r²SCAN gives Ag₃NbS₂TeSe [No. 8] a mean atomic volume of 29.3 A^3/atom. M06-SX predicts that Ga₃PSb₂ [No. 119] has a calculated bandgap energy of 0.93 eV. rev-vdW-DF2 gives As2S2Se [R3m] a mean atomic volume of 21.4 A^3/atom. PET-OMat-S+D3(BJ) (machine-learned potential) predicts that Al₃PAs₂ [No. 119] (biaxially strained by +1.6% in the (110) plane) has a frequency of the lowest Γ-point optical mode (negative values denote imaginary frequencies) of 87.55 cm-1, an average lattice thermal conductivity at 300 K of 46.01 W m⁻¹ K⁻¹, a κL perpendicular to c at 300 K of 50.71 W m⁻¹ K⁻¹ and a Tr(κL)/3 at 300 K with zero isotopic mass variance of 46.01 W m⁻¹ K⁻¹. r²SCAN gives RbK2Nb3O9 [P3m1] a calculated density of 4.904 g/cm3, an average nearest-neighbour interatomic distance of 2.067 Å, a unit cell dimension a of 5.713 Å, a lattice parameter c of 7.025 Å, a mean nearest-neighbour (NN) distance of potassium for a coordination number of 12 of 2.859 Å and a mean nearest-neighbour (NN) distance of rubidium for a coordination number of 12 of 2.869 Å. r²SCAN gives Ga7AlSb8 [R3m] a frequency of the lowest Γ-point optical mode (negative values denote imaginary frequencies) of 24.79 cm-1, an average lattice thermal conductivity at 300 K of 31.72 W m⁻¹ K⁻¹, a κL perpendicular to c at 300 K of 34.14 W m⁻¹ K⁻¹, a lattice thermal conductivity κL along c at 300 K of 26.87 W m⁻¹ K⁻¹ and a Tr(κL)/3 at 300 K with zero isotopic mass variance of 32.42 W m⁻¹ K⁻¹. GGA-PBEsol predicts that Ca₂ScIO₆ [No. 146] (remark: without LO-TO splitting) has an ω_max(Γ) of 647 cm-1. GGA-PBEsol predicts that CsNbO₃ [No. 160] has an average electron effective mass of 1.64 mₑ. TASK predicts that PbLaAuSeTe2 [Cmcm] has a harmonic mean of the directional hole effective masses of 0.545 mₑ. GGA-PBEsol predicts that Ca₂IrCuC [No. 123] has a mean atomic volume of 19.1 A^3/atom. GGA-PBEsol predicts that MgIn2SiO6 [R-3] has a mean atomic volume of 10.3 A^3/atom. HISS predicts that Bi₂GeO₅ [No. 36] (biaxially strained by +2% in the (001) plane) has a calculated bandgap energy of 4.49 eV. Measurements on Bi2GeO5 (orthorhombic, Cmc21) find an optical gap of 3.35 eV (powder, nanostructure, from absorption edge near 370 nm, nanosheet microflowers, UV-vis diffuse reflectance).